Simulation summary

When ruthenium incorporated on the aluminum sublattice in B2 iron monoaluminide (1 of 16 replaced) is calculated with PBEsol (remark: doubtful), the total magnetic moment per cell is 10.64 μ_B.
When iridium incorporated on the vanadium sublattice (site 1 of 2) in indium vanadate-I (1 of 4 replaced) is calculated with LAK, the total magnetic moment per cell is 2 μ_B and the largest local magnetic moment (spin contribution) is 1.151 μ_B.
We ran r²SCAN on a neutral O vacancy in MoOCl3 in P21/c (40-atom cell) and found that its total magnetic moment per cell is 10 μ_B and its largest local magnetic moment (spin contribution) is 2.071 μ_B.
We ran PBEsol on molybdenum incorporated on the vanadium sublattice in Mg3VO4 in Pm-3m, #221 (1 of 4 replaced) and found that its total magnetic moment per cell is 0.960 μ_B and its largest local magnetic moment (spin contribution) is 2.422 μ_B.
When a neutral calcium-site vacancy in CaGeP2O8 in C2/c, #15 (calculated in a cell of 48 atoms) is calculated with SOGGA11 (remark: doubtful: the moment doesn't fit the electron count, so bands are partly filled on this k-mesh), the total magnetic moment per cell is 1.71 μ_B and the largest local magnetic moment (spin contribution) is 0.244 μ_B.
We ran HSE06 on Zr substituting for U in UWB4 in Cmmm (1 in 4) (remark: doubtful) and found that its total magnetic moment per cell is 5.16 μ_B.
When tantalum incorporated on the hafnium sublattice in tetragonal perovskite strontium hafnate (x_Ta = 12.5%) is calculated with PBEsol (remark: doubtful), the total magnetic moment per cell is 0.261 μ_B and the largest local magnetic moment (spin contribution) is 0.069 μ_B.
When cesium incorporated on the barium sublattice (12-fold site) in Ba3SrTa2O9 in P-3m1, #164 (x_Cs = 11.1%) is calculated with r2SCANh, the total magnetic moment per cell is 1 μ_B and the largest local magnetic moment (spin contribution) is 0.130 μ_B.